Computed values

[PBEsol ΔSCF on r2SCAN+rVV10 geometries] low-cristobalite SiO₂ (101) facet terminated by single silanols at 4.9/nm², N atom (bonded to 2 C and Ga; accepting an H bond from O; one of 2 alike) of intact adsorbed Ga(NMe2)3, adsorbed at a surface density of 0.61 × 10¹⁴ per cm² (remark: not checked against measurements; at best metastable, as a reacted form is lower): core-level N 1s binding-energy shift (relative to N bonded to 2 C and Ga in gaseous Ga(NMe2)3) = 0.51 eV